Computed values

- rock-salt ScN: AM05+SOC density of states within about 0.2 eV of the Fermi level 0.026 states/eV per atom
- Ge1 Mg2 O6 Sn1 [R3, No. 146], +0.8% uniaxial strain along [1-100]: DFT-PBEsol electron effective mass 0.31 electron masses
- Mo1 Ru1 [P6̄m2, No. 187]: DFT-PBEsol lowest optical phonon at the zone centre (negative if imaginary) 139.9 cm⁻¹
- O8 Si3 Sn1 [C2/m, No. 12], Cm order: r2SCAN+D3(BJ) (remark: doubtful: it includes the strain energy of another functional's geometry) energy relative to the P2/m order -9.223 meV/atom
- Cu1 Mg1 O6 Zn4 [P3m1, No. 156], at 8 GPa: DFT-PBE lattice constant a 3.223 Å, lattice constant c 15.48 Å, density 5.313 g/cm³, mean distance to the nearest neighbour 1.954 Å, shortest distance from Mg to its first shell of neighbours 1.941 Å, longest distance from Mg to its first shell of neighbours 1.962 Å
- Mo1 Ta1 W1 [Amm2, No. 38]: DFT (r2SCAN) formation energy -0.1 eV per atom
- O6 Te1 W1 [P4mm, No. 99]: DFT-PBEsol (remark: doubtful) hole mass (harmonic mean over directions) 1.639 m_e
- Hf1 N5 Ti2 Zr2 [R3m, No. 160], +0.75% biaxial strain in the (0001) plane: DFT-PBE density of states within about 0.2 eV of the Fermi level 0.378 states/eV per atom
- Ba4 Cr2 O7 [Cmce, No. 64]: PBE+U formation energy -2.7 eV per atom
- Nb1 Zn3 [Pm3̄m, No. 221], on the lattice of MnZn3: MACE-MPA-0 (machine-learned potential) lowest optical phonon at the zone centre (negative if imaginary) 172.3 cm⁻¹
- C2 Si1 W1 [P4̄m2, No. 115]: SevenNet-0 (machine-learned potential) elastic constant C44 36.30 GPa, Poisson's ratio (Hill average) 0.410, longitudinal speed of sound in a polycrystal 5.920 km/s, transverse speed of sound in a polycrystal 2.309 km/s, elastic Debye temperature 345.1 K
- Pb4 S3 Se1 [Cmmm, No. 65]: DFT-PBE energy relative to the I4/mmm order -2.217 meV/atom
- Cu1 In2 Te4 [I4̄, No. 82]: MACE-MPA-0 (machine-learned potential) volume 34 Å³ per atom
- Bi1 F12 K2 Sb1 [Cmmm, No. 65], -1.5% uniaxial strain along [100]: PET-OMAD-S (machine-learned potential) volume 18 Å³ per atom
- NaScMn2O6 [I-42m]: PW91 (remark: not the ground state) largest spin moment on one atom 2.596 μB
- Ge4 Ni2 Pt1 Ru1 [Pm, No. 6]: DFT (LDA) density of states within about 0.2 eV of the Fermi level 0.357 states/eV per atom
- Cd5 Hg1 S3 Se3 [P3m1, No. 156]: Stillinger-Weber (force field) volume 26 Å³ per atom
- SnGe [Pmna], +0.5% biaxial strain in the (001) plane: DFT (r2SCAN) lattice constant a 4.336 Å, lattice constant b 8.762 Å, lattice constant c 6.072 Å, density 5.508 g/cm³, mean distance to the nearest neighbour 2.573 Å, shortest distance from Sn to its first shell of neighbours 2.658 Å
- Hf3GeO8 [Pmm2], on the lattice of Hf3SnO8: DFT-PBE electron effective mass 0.45 electron masses
- Ga5 In3 N8 [Pm, No. 6]: DFT-PBEsol shortest distance from In to its first shell of neighbours 2.109 Å, longest distance from In to its first shell of neighbours 2.169 Å
- Co3 Pt2 Re3 [Amm2, No. 38]: WC density of states within about 0.2 eV of the Fermi level 0.884 states/eV per atom, spin polarisation near the Fermi level -11.26 %, largest spin moment on one atom 1.357 μB
- SnPbGe3SiN8 [Pm]: optB88-vdW (remark: doubtful) hole mass (harmonic mean over directions) 1.690 m_e
- N5 Nb1 Ti4 [C2/m, No. 12]: DFT-PBE volume 10 Å³ per atom
- LaLi6Sc [R-3m]: DFT-PBEsol density 2.084 g/cm³, mean distance to the nearest neighbour 2.881 Å, lattice constant a 5.084 Å, lattice constant c 24.08 Å, mean distance from the La site to its 8 nearest neighbours 3.142 Å
- Mn2OS [P-4m2]: PET-OMat-S (machine-learned potential) shear modulus (Hill average) 20.65 GPa, Young's modulus (Hill average) 56.45 GPa, Poisson's ratio (Hill average) 0.367, longitudinal speed of sound in a polycrystal 5.209 km/s, transverse speed of sound in a polycrystal 2.390 km/s, elastic Debye temperature 305.2 K
- Ge1 O8 Sn3 [Immm, No. 71], +1.5% biaxial strain in the (100) plane: SevenNet-l3i5+D3(BJ) (machine-learned potential) volume 12 Å³ per atom
- O6 Pb1 Sr1 Ti2 [Pmm2, No. 25]: DFT-PBEsol elastic Debye temperature 472.2 K
- O3 Pb1 Zr1 [Amm2, No. 38]: DFT-PBEsol theoretical smallest direct gap 2.794 eV
- As2 In5 P2 Sb1 [I4̄m2, No. 119]: DFT-PBEsol volume 28 Å³ per atom
- PtCdPb [P-43m]: SevenNet-l3i5 (machine-learned potential) shear modulus (Hill average) 14.64 GPa, Young's modulus (Hill average) 40.99 GPa, highest zone-centre vibration of the computed cell 119.4 cm⁻¹, energy relative to the F-43m order 37.55 meV/atom
- C5 Nb1 Ta2 Ti2 [R3m, No. 160], -1.5% uniaxial strain along [0001]: DFT (r2SCAN) lattice constant a 3.139 Å, lattice constant c 37.67 Å, density 9.465 g/cm³, mean distance to the nearest neighbour 2.198 Å, shortest distance from C to its first shell of neighbours 2.179 Å, longest distance from C to its first shell of neighbours 2.232 Å
- Hf1 O4 Ti1 [P4̄2₁m, No. 113]: GLLB-SC theoretical band gap 4.4 eV; vs experiment: Hf1 O4 Ti1 (orthorhombic, Pbcn): optical gap 3.42 eV (film, annealed, indirect allowed transition, XPS Hf:Ti 0.38:0.62, optical absorption)